First-principles data

We ran HSE06 on ordered Cd₀.₄Hg₀.₆Te in Imm2 and found that its unit cell dimension a is 4.649 Å, its lattice constant b is 23.21 Å, its c-axis length is 6.551 Å, its mass density is 6.880 g/cc, its average distance from each atom to its closest neighbor is 2.841 Å and its shortest nearest-neighbor distance is 2.839 Å.
We ran r2SCAN on a Sc substitutional on Zn in sphalerite (ZnS) (1 in 27) and found that its unit cell dimension a is 5.414 Å, its doped-site bond distance d_avg, averaged over the 4 nearest neighbours is 2.476 Å and its change in average atomic volume is 1.363 %.